Q: What does DD-RSH-CAM give for a Re atom occupying an Al lattice site in Al$_7$BN$_8$ [Cm, monoclinic] (an ordered alloy, on the 4b site with 4 N neighbours at a mean 1.90 Å)?
A: The closest rhenium–nitrogen distance, charge state -2 is 2.05 angstrom, the Re off-site displacement, q = -2 is 0.46 angstrom, the closest rhenium–nitrogen distance, charge state -3 is 2.06 angstrom and the Re off-site displacement, q = -3 is 0.49 angstrom.